{"formula": "InGaZnO₄ with an amorphous structure", "case": "O atom (bonded to 2 In and 2 Ga; 3.41 Å from the defect) at an O vacancy (charge +2; the missing O was bonded to 2 In and 1 Zn; nearest metals Zn at 2.1 Å, In at 2.2 Å, In at 2.4 Å, Ga at 3.1 Å and Ga at 3.4 Å)", "xc": "r²SCAN", "remark": "not checked against measurements; a learned potential made the glass; without the cell's charged background, about 0.2 eV higher per unit of positive charge; with the core hole its sign may differ", "initial-state O 1s binding-energy shift (relative to its element's mean in the defect-free film) [eV]": 0.01, "initial-state O 1s binding-energy shift (relative to the same atom without the defect) [eV]": 0.18}
{"formula": "a-SiO₂ (4.1 OH/nm²)", "case": "reaction O-H* + HfCl4 → O-HfCl3* + HCl at a full inhibitor layer of tris(dimethylamino)(methyl)silane (bound by SiMe(NMe2)3 + H* → SiC5H15N2* + C2H7N; 1.4 per nm²), less one molecule per cell,, 1.45 nm² periodic slab, gas held at 10 Pa", "xc": "transition-state theory on ωB97M-V//r2SCAN+rVV10", "remark": "not checked against measurements; one patch of a glass that a learned potential made; the slab has a lower form; with estimated vibrations", "log10 of the net rate per site in s⁻¹, ignoring competing reactions (150 °C)": 4.0, "log10 of the net rate per site in s⁻¹, ignoring competing reactions (250 °C)": 4.1, "log10 of the net rate per site in s⁻¹, ignoring competing reactions (350 °C)": 4.1}
{"formula": "one excess Ru atom in methyl-terminated silicate glass (SiCOH) having 2 methyl groups per 3 Si atoms", "case": "charge state q = 0, lowest-energy site per supercell, averaged over supercells", "xc": "r2SCAN+rVV10 on r2SCAN geometries", "remark": "not checked against measurements; the glass is a bond-switching model", "solution energy (against bulk Ru) [eV]": 4.29, "solution energy (against a free Ru atom) [eV]": -2.38}
{"formula": "wurtzite GaN", "sg": "P6₃mc, hexagonal", "case": "Ge(N), charge 0, spin 1/2, about C1 symmetry, nucleus: Ga with 4 N at 1.92 to 1.95 Å, 5.01 Å from the atom with the most spin", "xc": "HSE", "remark": "the isotropic part lacks core polarization", "principal ⁶⁹Ga hyperfine value (smallest in size) [MHz]": 15.5, "principal ⁶⁹Ga hyperfine value (middle in size) [MHz]": 16.5, "principal ⁶⁹Ga hyperfine value (largest in size) [MHz]": 25.6}
{"formula": "Cu₂O(100) with 5.6 bridging OH per 100 Å² (model for the native oxide on copper)", "case": "reaction O-H* + Ru(tmm)(CO)3 → O-Ru(CO)3(tmm·H)* (Ru(tmm)(CO)3 = tricarbonyl(trimethylenemethane)ruthenium) at a full inhibitor layer of bis(dimethylamino)dimethylsilane (bound by SiMe2(NMe2)2 + H* → SiC4H12N* + C2H7N; 1.4 per nm²), 1.43 nm² periodic slab, gas held at 10 Pa", "xc": "transition-state theory on HSE06-D3(BJ)//r2SCAN+rVV10", "remark": "not checked against measurements; the product can fall back, so it assumes a further step that takes 1 s; with estimated vibrations", "log10 of the net rate per site in s⁻¹, ignoring competing reactions (150 °C)": -19.2, "log10 of the net rate per site in s⁻¹, ignoring competing reactions (250 °C)": -18.2, "log10 of the net rate per site in s⁻¹, ignoring competing reactions (350 °C)": -17.5}
{"formula": "acetone adsorbed on Ru(0001), with a quarter layer of O in hcp hollows (2×2)", "case": "molecular adsorbate, areal density 0.99 nm⁻²", "xc": "rev-vdW-DF2", "remark": "not checked against measurements", "adsorption energy (negative if bound) [eV]": -1.08}
{"formula": "a-HfO₂ (6.7 OH/nm²)", "case": "reaction O-H* + Hf(NMe2)4 → O-Hf(NMe2)3* + HNMe2 (Hf(NMe2)4 = tetrakis(dimethylamido)hafnium) at a full inhibitor layer of (diethylamino)trimethylsilane (bound by SiMe3(NEt2) + H* → SiC3H9* + C4H11N; 2.5 per nm²), less one molecule per cell,, 1.19 nm² periodic slab, gas held at 10 Pa", "xc": "transition-state theory on HSE06-D3(BJ)//r2SCAN+rVV10", "remark": "not checked against measurements; from a constrained structure, not a true saddle; includes a rearrangement of the surface; one patch of a glass that a learned potential made; the top may be a constrained point on the way into the layer; with estimated vibrations", "log10 of the net rate per site in s⁻¹, ignoring competing reactions (150 °C)": 4.1, "log10 of the net rate per site in s⁻¹, ignoring competing reactions (250 °C)": 4.1, "log10 of the net rate per site in s⁻¹, ignoring competing reactions (350 °C)": 3.5}
{"formula": "zinc-blende BP", "sg": "F-43m", "case": "Si on P's site, charge -1, no free-carrier scattering, 1e20 defects/cm³", "xc": "PBEsol (partly with r2SCAN force constants) + T-matrix and Boltzmann transport", "remark": "the same calculation in r2SCAN missed its lab check on dopants that give free carriers; the change in the bonds probably reaches beyond the atoms calculated", "mean phonon-defect scattering rate (1.5 THz) [ns⁻¹]": 0.0021, "mean phonon-defect scattering rate (2 THz) [ns⁻¹]": 0.0064, "mean phonon-defect scattering rate (3 THz) [ns⁻¹]": 0.031, "mean phonon-defect scattering rate (4 THz) [ns⁻¹]": 0.10, "mean phonon-defect scattering rate (6 THz) [ns⁻¹]": 1.6, "mean phonon-defect scattering rate (8 THz) [ns⁻¹]": 8.4}
{"formula": "4H-SiC", "case": "(P(C) + P(Si)) complex, ground-state configuration in each charge state", "xc": "r²SCAN", "remark": "not checked against measurements", "lowest principal value of the elastic dipole (positive if it expands the crystal) (charge 0) [eV]": 13.3, "middle principal value of the elastic dipole (positive if it expands the crystal) (charge 0) [eV]": 14.5, "highest principal value of the elastic dipole (positive if it expands the crystal) (charge 0) [eV]": 19.4}
{"formula": "tetragonal (P42/nmc) HfO2 with Ba on 6.25% of the cation sites and compensating vacancies on 3.12% of the O sites", "case": "clamped to the polar phase's (001) plane at +2% biaxial strain, in its own lowest orientation, one quasi-random Hf30Ba2O62 cell", "xc": "r²SCAN", "remark": "not checked against measurements; the tetragonal cell is distorted, and is tetragonal only on average", "mean optical permittivity": 4.58}
{"formula": "amorphous AlF₃ model", "case": "reaction AlI* + 2 F* → Al vacancy + AlF2I(g) at a top Al atom (originally bonded to 5 F), periodic surface cell, 1.39 nm² in area", "xc": "ωB97M-V//r2SCAN+rVV10", "remark": "not checked against measurements; one site of one small amorphous model", "desorption energy of the etch product [eV]": 4.06}
{"formula": "an adlayer of OH on Mo(111)", "case": "1.2 nm² cell", "xc": "rev-vdW-DF2", "remark": "the surface itself rearranges; at best metastable in rev-vdW-DF2", "work function (14.1 per nm²) [eV]": 4.17, "mean Bader charge per adsorbate (14.1 per nm²) [e]": -0.58}
{"formula": "RhAl", "sg": "Pm-3m", "case": "(100) surface, outer planes as cut: Rh/Al/Rh/Al at depths of 0.0/1.5/3.0/4.5 Å", "xc": "rev-vdW-DF2", "remark": "not checked against measurements", "surface energy (at mid-range chemical potentials) [J/m2]": 3.14, "surface energy (Al-poor limit) [J/m2]": 2.30, "surface energy (Al-rich limit) [J/m2]": 3.97}
{"formula": "the aqueous equilibrium [ReO2F3(H2O)] + HF ⇌ [ReO2F3(HF)] + H2O", "xc": "ωB97M-V/C-PCM//B3LYP-D4 with no outer waters", "remark": "not checked against measurements, and ωB97M-V/SMD's mean absolute error on binding constants is 8.1 log units", "log10 of the equilibrium constant at 25 °C": -8.7}
{"formula": "sinoite (Si₂N₂O)", "case": "copper hopping between interstitial positions, path: the lowest for long-range travel along one line, charge +1", "xc": "r²SCAN", "remark": "not checked against measurements", "migration barrier [eV]": 0.25, "migration volume (positive if pressure raises the barrier) [Å³]": 6.7, "slope of the migration barrier with tensile biaxial strain in the (001) plane [meV/%]": -104, "slope of the migration barrier with tensile strain under uniaxial stress along [100] [meV/%]": -10}
{"formula": "elementary step SiCl(CH₃)₃* + * → Si(CH₃)₃* + Cl* on Co(0001)", "xc": "rev-vdW-DF2", "Si-Cl distance in the transition state (breaking bond) [Å]": 2.42, "magnitude of the transition state's imaginary frequency (rigid slab) [cm-1]": 121, "net Bader charge on the adsorbate in the transition state [e]": -0.09, "zero-point correction to the forward barrier [eV]": -0.01}
{"formula": "non-crystalline In–Ga–Zn oxide with [In]:[Ga]:[Zn] = 2:2:1", "case": "O atom (bonded to 3 In and 1 Ga; 3.73 Å from the defect) at interstitial H (charge -1; as a hydroxyl; nearest metals Zn at 2.4 Å, Zn at 2.5 Å, In at 2.8 Å, In at 2.9 Å and In at 2.9 Å)", "xc": "LAK on r2SCAN geometries", "remark": "such values missed their lab check; a learned potential made the glass; metals trap two of the electrons, and in HSE06 such forms are almost never as stable as charge +1; includes a lasting rearrangement of the glass", "quadrupole coupling C_Q of ¹⁷O [MHz]": 1.04}
{"formula": "aq. reaction forming GeCl(OH)₃ plus Ge(OH)₄ from HCl plus Ge(OH)₃(OGe(OH)₃)", "case": "1 M undissociated species in pure water, implicit solvent only", "xc": "LC-ωPBE-D3(BJ)/SMD//B3LYP-D4", "remark": "checked against only a few measurements", "Gibbs energy of reaction at 25 °C [kJ/mol]": -31.8}
{"formula": "the gas-phase reaction ZnMe(SH) → ZnMe + SH", "xc": "a collision-limit estimate on PBE0-D3(BJ)", "remark": "not checked against measurements", "log10 of an upper bound on the high-pressure rate constant in s⁻¹ (200 °C)": -22.8, "log10 of an upper bound on the high-pressure rate constant in s⁻¹ (300 °C)": -15.9, "log10 of an upper bound on the high-pressure rate constant in s⁻¹ (400 °C)": -11.1}
{"formula": "aqueous conversion of [Zn(C2H4NO2)(OH)(H2O)3] (octahedral, singlet, ligand bound by 1 amine N and 1 carboxyl O) to [Zn(C2H4NO2)(OH)(H2O)2] (trigonal bipyramidal, singlet, ligand bound by 1 amine N and 1 carboxyl O)", "case": "balanced by liquid water; ligand, in any protonation state: glycinate", "xc": "r2SCAN-D4/SMD//B3LYP-D4 with no outer waters", "remark": "not checked against measurements", "standard Gibbs energy change at 25 °C [kJ/mol]": -8.5}
{"formula": "the transition state of the gas-phase ligand exchange WCl5 + SiH(CH3)3 → WHCl4 + SiCl(CH3)3", "case": "doublet path", "xc": "ωB97X-D3(BJ)", "Si-Cl distance (forming bond) [Å]": 2.44, "Si-Cl Mayer bond order (forming bond)": 0.53}
{"formula": "isolated neutral Mo–Tc diatomic system", "case": "lowest state found, referenced to the free atoms", "xc": "scalar-relativistic MP2", "remark": "not checked against measurements", "interaction energy (1.1 Å apart) [eV]": 102.1, "interaction energy (1.2 Å apart) [eV]": 57.65, "interaction energy (1.3 Å apart) [eV]": 30.27}
{"formula": "decomposition of adsorbed Ta(CH₃C(CH₂)CH₃)(CH₃)₃Cl into adsorbed Ta(CH₃)₃Cl and adsorbed CH₃C(CH₂)CH₃ on the Al-terminated (110) surface of Al₃Ta", "xc": "harmonic transition-state theory on rev-vdW-DF2", "remark": "this method missed its lab check on barriers", "log10 of the forward rate constant in s⁻¹ (200 °C)": 10.3, "log10 of the forward rate constant in s⁻¹ (300 °C)": 10.9, "log10 of the forward rate constant in s⁻¹ (400 °C)": 11.3, "log10 of the backward rate constant in s⁻¹ (300 °C, per site at unit coverages)": -1.8}
{"formula": "cubic NiAl", "sg": "Pm3̄m, cubic", "case": "relaxed [111] tensile loading at a fixed hydrostatic pressure of 4 GPa, with the pressurized crystal as the stress and strain reference", "xc": "r²SCAN", "true tensile stress (at 1% tensile strain) [GPa]": 3.28, "true tensile stress (at 2.5% tensile strain) [GPa]": 7.69, "true tensile stress (at 5% tensile strain) [GPa]": 13.9, "true tensile stress (at 7.5% tensile strain) [GPa]": 18.7, "true tensile stress (at 10% tensile strain) [GPa]": 22.2, "true tensile stress (at 12.5% tensile strain) [GPa]": 24.8}